Simulation summary

| Compound | Space group | Case | Theory | Remark | Surface energy γ [J m-2] |
|---|---|---|---|---|---|
| CaLa2Ag6 | P6/mmm, no. 191 | (10-10)-oriented surface, 14.3 Å thick | r²SCAN+SOC | doubtful: it includes the strain energy of another functional's geometry | 1.0 |
| ZrCoGe | P4/nmm, no. 129 | (100)-oriented surface, 13.3 Å thick | DFT (LDA) | doubtful: it includes the strain energy of another functional's geometry | 2.3 |
| GaAl2P2Sb | I-4m2, no. 119 | (100)-oriented surface, 8.0 Å thick | r²SCAN+SOC | - | 0.8 |
| FeAlGe | P4/nmm | (001) surface, 5.5 Å film | rev-vdW-DF2 | doubtful: it includes the strain energy of another functional's geometry | 1.6 |